At the optB88-vdW//r²SCAN+rVV10 level, the reaction [C5H4N]H* + MoCl5 → [C5H4N]MoCl4* + HCl at a full inhibitor layer of pyridine (bound by pyridine → C5H4N* + H*; 2.0 per nm²) on native oxide of molybdenum, modeled as amorphous MoO₃ with 4.1 OH per nm² (cell footprint 1.46 nm²) (remark: not checked against measurements; may be too low, as electrons probably enter the slab's coarsely sampled conduction band; one patch of a glass that a learned potential made) shows an overall reaction energy, separated reactants to separated products of -1.80 eV.

At the transition-state theory on rev-vdW-DF2//r²SCAN+rVV10 level, the reaction C8H10N* + H2 → PhNMe2 + H* at a full inhibitor layer of N,N-dimethylaniline (bound by PhNMe2 → C8H10N* + ½ H2; 2.0 per nm²) on clean W(110) (1.48 nm² periodic slab, gas held at 10 Pa) (remark: r2SCAN+rVV10 missed its lab check on layers' densities and losses) shows an Arrhenius activation energy at 250 °C, relative to the adsorbed state of 0.42 eV, a log10 of the surface reaction rate constant relative to the adsorbed state, k in s⁻¹, T = 250 °C of 5.9 and a log10 of the reactive sticking coefficient at 250 °C of -14.3.

According to r²SCAN+rVV10, the reaction MoF6 → MoF4* + F* + F* at a full inhibitor layer of butanal (bound by butanal → C4H7O* + ½ H2; 5.9 per nm²), less one molecule per cell, on clean Mo(110) (cell footprint 1.54 nm²) (remark: not checked against measurements; from a constrained structure, not a true saddle; the inhibitors move aside, over an unknown barrier; the top may be a constrained point on the way into the layer) has an E_TS relative to the separated reactants of -1.31 eV.

According to optB88-vdW//r²SCAN+rVV10, HfCl4 adsorbed on a full inhibitor layer of acetic acid (bound by AcOH + OH* → C2H3O2* + H2O; 4.5 per nm²), less one molecule per cell, on monoclinic ZrO₂(1̄11), hydroxylated (4.5 bridging OH per nm²) (cell footprint 1.33 nm²) (remark: not checked against measurements) has an adsorption energy of the intact molecule, negative when bound of -2.16 eV.

At the transition-state theory on r²SCAN+rVV10 level, the reaction [C7H5O2]* + Ru(tmm)(CO)3 → [C7H5O2]Ru(tmm)(CO)2* + CO (Ru(tmm)(CO)3 = tricarbonyl(trimethylenemethane)ruthenium) at a full inhibitor layer of benzoic acid (bound by PhCOOH + OH* → C7H5O2* + H2O; 3.4 per nm²), less one molecule per cell, on amorphous SiO₂ film surface with an areal OH density of 4.1/nm² (1.45 nm² periodic slab, gas held at 10 Pa) (remark: not checked against measurements; an unconfirmed saddle; one patch of a glass that a learned potential made; the slab has a lower form; with estimated vibrations) shows an Arrhenius activation energy at 250 °C, relative to the adsorbed state of 1.79 eV, a log10 A (s⁻¹), reaction from the adsorbed state, 250 °C of 14.1, a log10 of the surface reaction rate constant relative to the adsorbed state, k in s⁻¹, T = 250 °C of -3.1, a log10 of the back-reaction rate constant in s⁻¹ at 250 °C of 8.7 and a log10 of the reactive sticking coefficient at 250 °C of -13.9.

According to r²SCAN+rVV10, (cyclopentadienyl)indium adsorbed on a full inhibitor layer of (dimethylamino)trimethylsilane (bound by SiMe3(NMe2) + H* → SiC3H9* + C2H7N; 2.5 per nm²), less one molecule per cell, on amorphous HfO₂ film surface with an areal OH density of 6.7/nm² (cell footprint 1.19 nm²) (remark: one patch of a glass that a learned potential made) has a shortest In–Hf distance between the molecule and the surface (In in the molecule, Hf in the surface) of 4.07 Å, a precursor In height above the top non-hydrogen atom of the undisturbed layer of -2.8 Å and a total Bader charge of the adsorbed molecule of 0.04 e.

At the transition-state theory on rev-vdW-DF2//r²SCAN+rVV10 level, the reaction Ru(dmbd)(CO)2* + H2 → Ru(dmbd)(CO)(H2)* + CO on wurtzite CoO(0001) with 5.7 bridging OH per nm² (a model of cobalt's native oxide), carrying the product of Ru(dmbd)(CO)3 → Ru(dmbd)(CO)2* + CO (1.40 nm² periodic slab, gas held at 10 Pa) (remark: not checked against measurements; a higher saddle may lie on the way; a lower path may exist; other bonds change too; the ligand could probably leave far faster unaided; this method nearly closes the oxide's gap; with estimated vibrations) shows a log10 of the surface reaction rate constant relative to the adsorbed state, k in s⁻¹, T = 250 °C of 2.3.

According to r²SCAN+rVV10, H2 adsorbed on Si(100)-(2×1), with one H on each dimer atom, carrying the product of RuO4 → RuO3* + O* (with further changes of bonds, opening one of the surface's Si-Si bonds, with one of its O inserted into a bond of the surface) (cell footprint 1.18 nm²) (remark: the precursor's own reaction is doubtful; the reference surface relaxed to a lower form) has a change in the surface-normal dipole moment per cell on adsorption, positive if its positive end is on the vacuum side of 0.00 e Å, a shift in the adsorption energy due to zero-point vibrations of 0.05 eV and a harmonic ΔS of adsorption at 250 °C and 1 bar of -68 J/(mol K).

According to r²SCAN+rVV10, tetrakis(dimethylamido)hafnium adsorbed on a full inhibitor layer of trimethoxy(propyl)silane (bound by Si(nPr)(OMe)3 → SiC6H15O3* + ½ H2; 1.4 per nm²), less one molecule per cell, on clean Co(0001) (cell footprint 1.47 nm²) has a shortest Hf–Co distance between the molecule and the surface (Hf in the molecule, Co in the surface) of 2.87 Å, a shortest N–Co distance between the molecule and the surface (N in the molecule, Co in the surface) of 2.01 Å, a precursor Hf height above the top non-hydrogen atom of the undisturbed layer of -1.3 Å and a total Bader charge of the adsorbed molecule of 0.01 e.

According to transition-state theory on optB88-vdW//r²SCAN+rVV10, the reaction [C2H3O2]* + CoCp(CO)2 → [C2H3O2]Co(C5H5)(CO)* + CO (CoCp(CO)2 = dicarbonyl(cyclopentadienyl)cobalt) at a full inhibitor layer of acetic acid (bound by AcOH → C2H3O2* + ½ H2; 7.6 per nm²) on bare Ru(0001) (1.57 nm² cell, gas at 10 Pa) (remark: not checked against measurements; its electronic state is in doubt; with estimated vibrations) has a log10 of net reaction events per site per second at 150 °C, disregarding competing reactions of -22.5, a log10 of net reaction events per site per second at 250 °C, disregarding competing reactions of -18.5 and a log10 of net reaction events per site per second at 350 °C, disregarding competing reactions of -15.8.

At the r²SCAN+rVV10 level, the reaction Mo(PhEt)2 → C16H19Mo* + H* (by C-H scission, on the surface's metal atoms; Mo(PhEt)2 = bis(ethylbenzene)molybdenum) on bare cubic TaN(100), distorted (cell footprint 1.54 nm²) (remark: not checked against measurements; a structure isn't fully relaxed; the ideal slab's distortion is peculiar to this cell) shows an energy of the adsorbed products relative to the separated reactants of -2.67 eV.

According to rev-vdW-DF2//r²SCAN+rVV10, the reaction HfCl4 → HfCl3* + Cl* at a full inhibitor layer of (dimethylamino)trimethylsilane (bound by SiMe3(NMe2) → SiMe3(NMe2)*; 0.9 per nm²) on F-terminated amorphous Al₂O₃ (7.2 F nm⁻²) (cell footprint 1.11 nm²) (remark: not checked against measurements; from a constrained structure, not a true saddle; one patch of a glass that a learned potential made; the slab has a lower form) has an E_TS relative to the separated reactants of -0.50 eV, an activation energy from the adsorbed state of 0.64 eV and an E_TS(inhibited) − E_TS(uninhibited), each at its best site of 0.45 eV.

At the r²SCAN+rVV10 level, bis(ethylcyclopentadienyl)ruthenium adsorbed on a full inhibitor layer of CF3C2H4SH (bound by CF3C2H4SH → C3H4SF3* + ½ H2; 5.6 per nm²) on bare TiN(100) surface (cell footprint 1.78 nm²) shows a minimum H(molecule)–F(inhibitor) distance of 2.54 Å, a precursor Ru height above the top non-hydrogen atom of the undisturbed layer of 3.6 Å and a total Bader charge of the adsorbed molecule of 0.30 e.

At the transition-state theory on ωB97M-V//r²SCAN+rVV10 level, the reaction MoH2(C5H5)* + H2 → MoH3(C5H5)* + H* (with that H on an atom that held the fragment) on amorphous Si3N4 with 4.3 NH2 and 4.3 NH per nm², carrying the product of N-H* + MoCp2H2 → N-MoH2(C5H5)* + CpH (1.16 nm² cell, gas at 10 Pa) (remark: not checked against measurements; includes a rearrangement of the surface; its edge-sharing tetrahedra may be unusually reactive; one patch of a glass that a learned potential made; the product can fall back, so it assumes a further step that takes 1 s; the slab has a lower form) shows a log10 of net reaction events per site per second at 150 °C, disregarding competing reactions of -10.6, a log10 of net reaction events per site per second at 250 °C, disregarding competing reactions of -10.6, a log10 of net reaction events per site per second at 350 °C, disregarding competing reactions of -10.7 and a log10 of net reaction events per site per second at 450 °C, disregarding competing reactions of -10.7.

At the r²SCAN+rVV10 level, the reaction O-H* + Ru(EtCp)2 → O-Ru(EtCp)* + EtCpH (Ru(EtCp)2 = bis(ethylcyclopentadienyl)ruthenium) at a full inhibitor layer of aniline (bound by aniline + OH* → C6H6N* + H2O; 4.3 per nm²), less one molecule per cell, on amorphous InGaZnO₄ film surface with an areal OH density of 6.9/nm² (cell footprint 1.16 nm²) (remark: not checked against measurements; a spectator ligand has slipped on or left its metal; from a constrained structure, not a true saddle; one patch of a glass that a learned potential made; the slab has a lower form) shows an E_TS relative to the separated reactants of 2.62 eV and an E_TS(inhibited) − E_TS(uninhibited), each at its best site of 2.00 eV.

According to transition-state theory on rev-vdW-DF2//r²SCAN+rVV10, the reaction Si(nPr)(OMe)3 → Si(nPr)(OMe)2* + OMe* (Si(nPr)(OMe)3 = trimethoxy(propyl)silane) on model native oxide of W: a-WO₃, 4.1 OH nm⁻² (1.46 nm² periodic slab, gas held at 10 Pa) (remark: this method missed its lab check on sticking probabilities; a higher saddle may lie on the way; an unconfirmed saddle; from a constrained structure, not a true saddle; one patch of a glass that a learned potential made; with estimated vibrations) has a log10 of the surface reaction rate constant relative to the adsorbed state, k in s⁻¹, T = 250 °C of 1.2.

According to transition-state theory on r²SCAN+rVV10, the reaction O-H* + HfCl4 → O-HfCl3* + HCl on Si₀.₅Ge₀.₅(100) with Si–Ge dimers each carrying OH on the Si and H on the Ge, the OH alternating sides along the row (1.22 nm² periodic slab, gas held at 10 Pa) (remark: this method missed its lab check on sticking probabilities; one random arrangement of the alloy) has a log10 of net reaction events per site per second at 150 °C, disregarding competing reactions of 4.1, a log10 of net reaction events per site per second at 250 °C, disregarding competing reactions of 4.0, a log10 of net reaction events per site per second at 350 °C, disregarding competing reactions of 3.6 and a log10 of net reaction events per site per second at 450 °C, disregarding competing reactions of 3.2.

At the transition-state theory on optB88-vdW//r²SCAN+rVV10 (no better than guessing on published processes) level, the initial uptake of Mo(CO)6 with no inhibitor on uncovered Mo(110) versus amorphous HfO₂ with a surface density of 6.7 F per nm² (10 Pa precursor partial pressure) (remark: r2SCAN+rVV10 missed its lab check on sticking probabilities; first steps on ideal surfaces, not a film's selectivity; one patch of a glass that a learned potential made; the slab has a lower form; this approach missed its lab check on selectivity; uptake on Mo(110) may be too high) shows a log10(r(Mo(110))/r(fluorinated HfO₂)) at 150 °C of 10.6, a log10(r(Mo(110))/r(fluorinated HfO₂)) at 250 °C of 9.5 and a log10(r(Mo(110))/r(fluorinated HfO₂)) at 350 °C of 8.7.

According to optB88-vdW//r²SCAN+rVV10, the reaction C2H3O2* + H2O → AcOH + OH* at a full inhibitor layer of acetic acid (bound by AcOH + OH* → C2H3O2* + H2O; 3.8 per nm²) on non-crystalline RuO₂ skin on Ru(0001) carrying 3.8 OH groups per nm² (native oxide of ruthenium, modelled) (cell footprint 1.57 nm²) (remark: r2SCAN+rVV10 missed its lab check on layers' densities and losses; a structure isn't fully relaxed; its electronic state is in doubt; one patch of a glass that a learned potential made; other bonds change too) has an energy of the adsorbed products relative to the separated reactants of 0.00 eV and an energy of desorption of the volatile product of 1.00 eV.

According to transition-state theory on r²SCAN+rVV10, the reaction C4H9S* → C4H9* + S* at a full inhibitor layer of butanethiol (bound by BuSH → C4H9S* + H*; 3.6 per nm²) on bare CoSi₂(111) with the surface stacking sequence Si/Co/Si (cell footprint 1.10 nm²) (remark: this method missed its lab check on layers' densities and losses; with estimated vibrations) has an activation energy of the forward reaction from the local Arrhenius slope at 250 °C of 1.56 eV, a log₁₀(A_f/s⁻¹) at 250 °C of 13.6 and a base-10 logarithm of the forward rate constant in s⁻¹ at 250 °C of -1.4.

At the transition-state theory on r²SCAN+rVV10 level, the reaction Ru(dmpd)2 → C14H21Ru* + H* (by C-H scission; Ru(dmpd)2 = bis(2,4-dimethylpentadienyl)ruthenium) at a full inhibitor layer of aniline (bound by aniline → C6H6N* + ½ H2; 5.4 per nm²), less one molecule per cell, on clean Cu(111) (1.48 nm² periodic slab, gas held at 10 Pa) (remark: not checked against measurements; a product has no bond to the surface, and might desorb; with estimated vibrations) shows a log10 of net reaction events per site per second at 150 °C, disregarding competing reactions of -32.6, a log10 of net reaction events per site per second at 250 °C, disregarding competing reactions of -26.6 and a log10 of net reaction events per site per second at 350 °C, disregarding competing reactions of -22.4.